Calculated properties

With DFT-HSE06, we obtain for an As_Si-As_Si pair in 4H-SiC (#186) (remark: shallow levels aren't counted) a highest stable charge of 2 e.

Calculations on monoclinic Mn3KCs2F12(111) surface (#15) (top layer CsF (out of CsF2), then F, CsF (out of CsF2) and F, from the bulk band edges) with DFT-HSE06 yield an ionization energy of 7.3 eV.

With DFT-r2SCAN, we obtain for tetragonal FeSr2O4(101) surface (#139) (top layer half a plane of FeO, then O) an outer atoms move out from slab middle (Fe) of -0.09 Å and an outer atoms move out from slab middle (O) of 0.20 Å.

Calculations on hexagonal NbNaS2(0001) surface (#194) (top layer half a plane of Na, then S, from the bulk band edges) with DFT-HSE06 (remark: The ionisation energy lies outside the usual range, so it may be wrong) yield an electron affinity of 0.6 eV.